DFT results

| compound | case | functional | remark | result |
|---|---|---|---|---|
| α-cristobalite SiO2(101) with 4.9 single silanols per nm² | band of the O-H stretch of OH bonded to Hf and Si (one mode per cell) at the reacting site after the step O-HfCl3* + O → O-HfOCl2* + Cl (earlier: HfCl4 binds at O-H and loses Cl as HCl), 1.6 nm² cell | rev-vdW-DF2 | the product may have lower forms | average length of the bonds undergoing the stretching vibration 0.980 Å |
| clean Ru(0001) surface | band of the symmetric C-H stretch of CH3 bonded to Al (one mode per cell) at the reacting site before the step AlMe2* → AlMe* + Me* (earlier: AlMe3 monomer dissociates at its bond to Me), 1.0 nm² cell | r²SCAN+rVV10 | one Me had left the Al atom beforehand, which the equation doesn't show; other bonds also changed, which the equation doesn't show | average length of the bonds undergoing the stretching vibration 1.095 Å; Cartesian force constant of the bonded pair projected onto the bond axis 30.0 eV/Å² |
| β-Si₃N₄(0001) functionalized with NH₂ at 6.0/nm² and NH at 6.0/nm² | band of the N-H stretch of hydrogen-bonded NH2 bonded to Hf and Si (one mode per cell) at the reacting site before the step N-HfCl3* + NH3 → N-HfCl2(NH2)* + HCl (earlier: HfCl4 binds at N-H and loses Cl as HCl), 1.5 nm² cell | r²SCAN+rVV10 | - | average length of the bonds undergoing the stretching vibration 1.026 Å; Cartesian force constant of the bonded pair projected onto the bond axis 36.2 eV/Å²; H···Cl hydrogen-bond length 2.21 Å |
| 2×1-reconstructed (100) face of silicon with each row consisting of identically oriented OH–Si–Si–H dimers | band of the O-H stretch of OH bonded to Hf and Si (one mode per cell) at the reacting site before the step O-H* + O-HfCl3* → (O)2HfCl2* + HCl (earlier: HfCl4 binds at O-H and loses Cl as HCl), 1.2 nm² cell | rev-vdW-DF2 | - | average length of the bonds undergoing the stretching vibration 0.979 Å |